First-principles data

r2SCAN+rVV10 predicts that the reaction P-O + H2 → P-H + H-O of one molecule with one P-O bond in amorphous Si₂₈B₆P₄O₇₅ (BPSG, 3 B : 2 P : 14 Si) (at one 1.56 Å bond picked for a low transition state, with the attacked P bonded to 4 O, and the leaving O to 1 P and 1 Si at an angle of 152° to the bond, with the molecule beside it, before it reacts) (remark: the glass is a bond-switching model) has a net Bader charge of the phosphorus atom under attack of 3.78 e, a Bader charge q(O) of the leaving atom of -1.62 e, a Bader charge of the molecule's attacking hydrogen of -0.08 e and a QTAIM charge of the transferred H atom of 0.09 e. r2SCAN+rVV10 predicts that the reaction P-O + HF → P-F + H-O of one molecule with one P-O bond in PSG with a cation fraction P/(P + Si) of 1/9 (model Si₃₂P₄O₇₄) (at one 1.55 Å bond picked as typical, with the attacked P bonded to 4 O, and the leaving O to 1 P and 1 Si at an angle of 147° to the bond, at the transition state) (remark: the glass is a bond-switching model; other bonds change too; the highest of 3 saddles; the H passes by way of another atom; a higher saddle may lie on the way) has a net Bader charge of the phosphorus atom under attack of 3.77 e, a Bader charge q(O) of the leaving atom of -1.49 e, an AIM charge on the fluorine atom from the reactant molecule of -0.82 e and a QTAIM charge of the transferred H atom of 0.66 e.